{"compound": "vacuum-separated HfO2 (112) slab containing 8 cation planes and constructed from the tetragonal structure (space group P42/nmc)", "system": "indexed in a 3.6 × 3.6 × 5.2 Å basis, double-sided H2O adsorption, 4 per side per 36 Å² cell", "method": "LDA on r2SCAN+rVV10 geometries", "remark": "not checked against measurements; it may have no barrier to the lower form; only metastable", "formation energy relative to monoclinic P21/c bulk and gas-phase H2O at 0 K [meV per cation]": -209.1}
{"compound": "vacuum-separated ZrO2 (101) slab containing 6 cation planes and constructed from the tetragonal structure (space group P42/nmc)", "system": "indexed in a 3.6 × 3.6 × 5.2 Å basis, double-sided H2O adsorption, 2 per side per 45 Å² cell", "method": "r2SCAN+rVV10", "remark": "not checked against measurements", "formation energy relative to monoclinic P21/c bulk and gas-phase H2O at 0 K [meV per cation]": 162.9, "relative energy of the parent bulk polymorph, referenced to bulk monoclinic P21/c [meV per cation]": 60.9}